bare Mo(110) slab, inhibitor layer of FC6H4NH2 (bound by FC6H4NH2 → C6H5NF* + ½ H2), simulation cell cross-section 1.54 nm²; rev-vdW-DF2//r2SCAN+rVV10 (remark: r2SCAN+rVV10 missed its lab check on layers' densities and losses; the full layer is bonded otherwise than a lone molecule); mean reaction energy of the molecules added between 2 and 2.6 per nm²: -1.68 eV; mean reaction energy of the molecules added between 2.6 and 3.3 per nm²: -0.16 eV
hexagonal-phase La2O3(0001) hydroxylated to 10.0 OH groups/nm², inhibitor layer of aniline (bound by aniline + OH* → C6H6N* + H2O), simulation cell cross-section 1.20 nm²; rev-vdW-DF2//r2SCAN+rVV10 (remark: r2SCAN+rVV10 missed its lab check on layers' densities and losses; sensitive to the site; the full layer is unfavourable at 200 °C and 100 Pa; the slab has a lower form); mean reaction energy of the molecules added between 2.5 and 3.3 per nm²: 0.74 eV; mean reaction energy of the molecules added between 3.3 and 4.2 per nm²: 1.16 eV
HfO2(001) (monoclinic, clean surface), ordered monolayer of the amine C12H27N (R-NH2 → RNH2*, R = dodecyl); r2SCAN+rVV10 on rev-vdW-DF2 geometries (remark: not checked against measurements; a small difference, which magnifies errors; at one density or more, includes a rearrangement of the surface); grafting energy per additional molecule between grafting densities of 2.53 and 3.79 nm⁻² (negative = favourable): -2.5 eV
unmodified tungsten (110), ordered monolayer of the phosphonic acid C6H7O3P (R-PO(OH)2 → RPO3H* + ½ H2, R = phenyl); optB88-vdW on rev-vdW-DF2 geometries (remark: not checked against measurements; a small difference, which magnifies errors); grafting energy per additional molecule between grafting densities of 3.54 and 4.04 nm⁻² (negative = favourable): -3.3 eV; grafting energy per additional molecule between grafting densities of 4.04 and 4.72 nm⁻² (negative = favourable): -4.5 eV
bare Ru(0001), ordered monolayer of the thiol C12H10S (R-SH → RS* + ½ H2, R = biphenyl-4-yl); rev-vdW-DF2 (remark: not checked against measurements; a small difference, which magnifies errors); grafting energy per additional molecule between grafting densities of 3.17 and 3.97 nm⁻² (negative = favourable): -2.9 eV; grafting energy per additional molecule between grafting densities of 3.97 and 4.54 nm⁻² (negative = favourable): -1.8 eV
clean TiN(100) surface, inhibitor layer of butylamine (bound by BuNH2 → C4H10N* + ½ H2), simulation cell cross-section 1.78 nm²; RPBE//r2SCAN+rVV10 (remark: r2SCAN+rVV10 missed its lab check on layers' densities and losses; its electronic state is in doubt); mean reaction energy of the molecules added between 4.5 and 5 per nm²: 0.26 eV; mean reaction energy of the molecules added between 5 and 5.6 per nm²: 1.03 eV; mean reaction energy of the molecules added between 5.6 and 6.2 per nm²: 2.46 eV
m-ZrO2(-111) hydroxylated with 4.5 bridging OH nm⁻², inhibitor layer of trimethoxy(propyl)silane (bound by Si(nPr)(OMe)3 + H* → SiC5H13O2* + CH4O), simulation cell cross-section 1.33 nm²; r2SCAN+rVV10 (remark: this method missed its lab check on layers' densities and losses; sensitive to the site); mean reaction energy of the molecules added between 0 and 0.8 per nm²: -1.74 eV; mean reaction energy of the molecules added between 0.8 and 1.5 per nm²: -1.81 eV; mean reaction energy of the molecules added between 1.5 and 2.3 per nm²: -1.77 eV; mean reaction energy of the molecules added between 2.3 and 3 per nm²: 0.46 eV
pristine Cu2O(111), ordered monolayer of the amine C12H27N (R-NH2 → RNH2*, R = dodecyl); optB88-vdW on rev-vdW-DF2 geometries (remark: not checked against measurements; a non-stoichiometric surface may be more stable; a small difference, which magnifies errors; at one density or more, not every molecule is bonded to the surface; at one density or more, includes a rearrangement of the surface); grafting energy per additional molecule between grafting densities of 3.23 and 4.84 nm⁻² (negative = favourable): -2.0 eV